First-principles data

cubic CoSi [P2$_{1}$3], rhodium substitutional on cobalt
functional: r2SCAN
remark: not checked against measurements
formation energy relative to the most stable Rh site in the extreme Co-rich limit, where a native defect has zero formation energy: 0.00 eV
formation energy relative to the most stable Rh site in the extreme Si-rich limit, where a native defect has zero formation energy: 0.00 eV
defect formation energy relative to the lowest-energy Rh site, with chemical potentials halfway between their extremes: 0.00 eV

Cl substituting for Ni at the Σ9 (221)[1-10] symmetric tilt grain boundary in CsCl-type NiAl, 4.06 solute atoms per nm²
functional: r2SCAN + Landauer transport
remark: this method missed its lab check on pure metals' clean boundaries; a lower structure may exist; the solute changed the boundary's structure; may not be converged
increase in resistance-area product over the clean boundary: 1.03 fΩ m²
RA product: 2.15 fΩ m²
mean electron reflection probability: 69.5 %
area-normalised Landauer conductance, G/A: 0.3233 ×10¹⁵ S/m²

a (001) superlattice of perovskite SrTiO3 and BaZrO3, 3 and 1 cation planes in turn, stress-free, space group Pc, pseudocubic axes a ≤ b
functional: PBEsol
remark: the same calculation in r2SCAN+rVV10 missed its lab check; the cell is polar, so this may be a frozen ferroelectric's response; omits the quantum motion that keeps real SrTiO3 non-polar
soft TO mode frequency for E ∥ a: 131 1/cm
ω$_{soft}$ (E ∥ b): 131 1/cm
frequency of the soft mode polarized along c: 149 1/cm
fraction of the a-axis ionic permittivity due to the soft mode: 0.11
relative contribution of the soft mode to the lattice dielectric constant along b: 0.11
soft-mode fraction of the ionic dielectric constant along c: 0.33

a-SiO$_{2}$ surface with OH coverage of 4.1 nm⁻², etch step (*O)3SiCl + Cl2(g) → (*O)2SiCl2 + *OCl (Cl2 breaking the Si-O back bond), at the Si that starts bonded to O at 1.61, O at 1.63, O at 1.64 and Cl at 2.01 Å, whose 1.64 Å bond breaks, 1.45 nm² cell
functional: rev-vdW-DF2//r2SCAN+rVV10
remark: not checked against measurements; one patch of a glass that a learned potential made; one site of one small amorphous model; the surface is metastable, as it has a lower form
pre-reaction adsorption energy (negative = favorable): -0.46 eV
energy of reaction (infinitely separated reactants to product): 0.30 eV
reaction energy from separated reactants to product at the most favorable site found: -0.22 eV